Calculated properties

## Be5NbRh6 (Immm), compare: mixture
GGA-PBEsol results
E_g (PBEsol): 0.00 eV

## Ca2Al7 (C2/m)
r²SCAN results
shear modulus μ: 33 GPa
Young's modulus: 83 GPa

## NiAs-type CrSe (P63/mmc), (10-12) surface
r²SCAN results
E_vac − E_F: 4.17 eV

## Heusler AlHfPd2 (Fm-3m)
r²SCAN results
calculated density: 10.70 g/cm3
signed distance to the hull of all other phases (positive above): -6 meV per atom
cohesive energy (E_coh): 5.40 eV atom⁻¹
N(E_F): 0.55 per eV per atom

## Fe13Ge3 (Pm-3m)
r²SCAN results
calculated density: 8.14 g/cm3
signed distance to the hull of all other phases (positive above): 31 meV per atom
cohesive energy (E_coh): 4.55 eV atom⁻¹
N(E_F): 0.65 per eV per atom

## AuCaSb(10-12) (P6_3/mmc)
r²SCAN+rVV10 results
surface energy per unit area: 0.73 J/m^2

## quaternary Heusler CoMnNiSn
r²SCAN results
mean atomic volume: 13.8 Å3/atom

## Li2BeSiO4 (C2221)
r²SCAN results
calculated density: 2.65 g/cm3
signed distance to the hull of all other phases (positive above): 7 meV per atom
cohesive energy (E_coh): 5.70 eV atom⁻¹
lab value: Li2BeSiO4 (liberite, Pc): density 2.688 g/cm³